Computed values

## LaBiFe2O6 (space group Cm)
a study of an altermagnet's splitting in HSE06 (with r²SCAN's k-mesh correction) results
remark: from a coarse k-mesh
mean altermagnetic spin-splitting energy calculated with the HSE06 hybrid functional: 0.075 eV

## BaRu2O6 (space group F222)
a study of an altermagnet's splitting in HSE06 (with r²SCAN's k-mesh correction) results
mean altermagnetic spin-splitting energy calculated with the HSE06 hybrid functional: 0.036 eV

## TlCuFe2S4 (space group Fmm2)
a study of an altermagnet's splitting in HSE06 (with r²SCAN+rVV10's k-mesh correction) results
remark: from a coarse k-mesh
mean altermagnetic spin-splitting energy calculated with the HSE06 hybrid functional: 0.090 eV

## NaAgMnTe2 (space group Fdd2)
a study of an altermagnet's splitting in HSE06 (with r²SCAN's k-mesh correction) results
remark: from a coarse k-mesh
mean altermagnetic spin-splitting energy calculated with the HSE06 hybrid functional: 0.070 eV